NbSnO4 [Cmmm] / DFT (PBEsol) / DOS within ~0.2 eV of EF 0.273 states/eV per atom
CoIrHf3Si4 [Cm, no. 8] / rMS-RPBEl / DOS within ~0.2 eV of EF 0.506 states/eV per atom
Au4Ni [I4/mmm, no. 139] / r2SCAN meta-GGA / DOS within ~0.2 eV of EF 0.474 states/eV per atom
Ni3Sb2 [Ibam, no. 72], -1% biaxial strain in the (001) plane / r2SCAN meta-GGA / DOS within ~0.2 eV of EF 0.461 states/eV per atom / strain energy 2.027 meV per atom / average in-plane stress (tensile positive) -2.127 GPa